Computed values

MACE-MPA-0 (machine-learned potential) run on U4Ir4GaSn [P4/m] finished: bulk modulus = 145 GPa
HSE12s run on K2CdSiTe4, (100) film, about 13 Å thick (on the ordered crystal's own axes) finished: ionization energy = 5.83 eV